First-principles data

DFT (r2SCAN) predicts that Mg3Pt in Pm-3m has a shear modulus of 40 GPa and a Young's modulus of 103 GPa.
DFT (r2SCAN) predicts that RbNaDy2O4 in P6_3/mmc has a shear modulus of 54 GPa and a Young's modulus of 135 GPa.
r²SCAN+rVV10 gives SrSnBi2 in P4/mmm a shear modulus of 13 GPa and a Young's modulus of 35 GPa.
DFT (r2SCAN) predicts that Nb3AlC2 in P63/mmc has a shear modulus of 148 GPa and a Young's modulus of 361 GPa.
DFT (r2SCAN) gives LaFeSi2 in Cmcm a shear modulus of 68 GPa and a Young's modulus of 165 GPa.
r²SCAN+U predicts that Ni19FeO20 in P-1 has a shear modulus of 103 GPa and a Young's modulus of 266 GPa.
DFT (r2SCAN) gives Hf4Ge2N3 in P6_3/mmc a shear modulus of 95 GPa and a Young's modulus of 242 GPa.
r²SCAN+rVV10 gives Rh2Si3Te3 in R-3 a shear modulus of 69 GPa and a Young's modulus of 171 GPa.
DFT (r2SCAN) gives TiNb15Co16Ge12Si4 in R3m a shear modulus of 104 GPa and a Young's modulus of 264 GPa.
DFT (r2SCAN) gives Ru2ZrSn in Fm-3m a shear modulus of 115 GPa and a Young's modulus of 291 GPa.
DFT (r2SCAN) gives Zr3B4C in R-3m a shear modulus of 216 GPa and a Young's modulus of 496 GPa.
DFT (r2SCAN) predicts that RbBa11Th4Au24Zn8 in P6/mmm has a shear modulus of 17 GPa and a Young's modulus of 46 GPa.